{"compound": "2H-tungsten ditelluride", "system": "W-site Y, 1/8 substitution", "method": "HSE06", "remark": "doubtful", "M_tot per cell [μB]": 1}